LiAu2P2 (I4/mmm)
functional: r²SCAN
ΔHf: -0.1 eV per atom

rhombohedral Hf5AlSiC3 (R3m)
functional: AM05
remark: doubtful: it includes the strain energy of another functional's geometry
ΔHf: -0.8 eV per atom

cubic KBaZrNbO6 (F-43m)
functional: rSCAN
remark: doubtful: it includes the strain energy of another functional's geometry
ΔHf: -3.2 eV per atom

cubic Ge3N4 (I-43d)
functional: r²SCAN
remark: doubtful: it includes the strain energy of another functional's geometry
ΔHf: -0.1 eV per atom
experiment: Ge3N4 (phase not stated): formation enthalpy = -61.9 kJ/mol (298 K)

cubic Mg3Sb2 (magnesium antimonide) (Pn-3m)
functional: PBEsol
ΔHf: -0.3 eV per atom
experiment: Mg3Sb2 (P-3m1): formation enthalpy = -68.1 kcal/mol

monoclinic YScAl2N4 (yttrium scandium aluminum nitride) (C2)
functional: SevenNet-0 (machine-learned potential)
ΔHf: -1.4 eV per atom

HfSi3O8 (Cmmm)
functional: PBE
ΔHf: -2.7 eV per atom

InGaN2 (P3m1)
functional: vdW-DF
remark: doubtful: it includes the strain energy of another functional's geometry
ΔHf: -0.2 eV per atom

Ni3GaBi (P-6m2)
functional: AM05
remark: doubtful: it includes the strain energy of another functional's geometry
ΔHf: 0.1 eV per atom

In2NAs (Cm)
functional: WC
remark: doubtful: it includes the strain energy of another functional's geometry
ΔHf: 0.1 eV per atom

LuSBr (Pmmn)
functional: PBEsol
remark: doubtful: it includes the strain energy of another functional's geometry
ΔHf: -2.0 eV per atom

alpha-cristobalite SiO2 (P41212)
functional: LDA
ΔHf: -3.1 eV per atom
experiment: formation enthalpy = -909 kJ/mol (α-cristobalite, 298 K)

Mn4InAlC2 (P-6m2)
functional: PBE
ΔHf: -0.1 eV per atom

monoclinic HfZr4TiN6 (hafnium zirconium titanium nitride) (Pm)
functional: AM05
remark: doubtful: it includes the strain energy of another functional's geometry
ΔHf: -2.0 eV per atom

trigonal ordered Cd0.25Hg0.25Zn0.5S (P3m1)
functional: SevenNet-0 (machine-learned potential)
ΔHf: -0.6 eV per atom

orthorhombic HfV2Sb3 (hafnium vanadium antimonide) (Cmcm)
functional: PBE
ΔHf: -0.1 eV per atom

wurtzite CuI (P63mc)
functional: r²SCAN
ΔHf: -0.3 eV per atom
experiment: CuI (F-43m): formation enthalpy = -67.8 kJ/mol, or -0.351 eV/atom (298.15 K)

LiGeSi (R3m)
functional: PBEsol
ΔHf: -0.1 eV per atom

orthorhombic intermetallic GdCu5In (Pnma)
functional: PBE+U
ΔHf: -0.2 eV per atom

CdCoO2 (Pbam)
functional: PBE+U
ΔHf: -1.1 eV per atom

trigonal MoSeTe (P-3m1)
functional: PBE+D3(BJ)
ΔHf: -0.4 eV per atom

orthorhombic BaSrZrPbO6 (Pmm2)
functional: SevenNet-0 (machine-learned potential)
ΔHf: -2.5 eV per atom

SbTe2I (Pmma)
functional: WC
ΔHf: -0.2 eV per atom

monoclinic Ba4ZrSnO8 (barium zirconium tin oxide) (C2/m)
functional: SevenNet-0 (machine-learned potential)
ΔHf: -2.7 eV per atom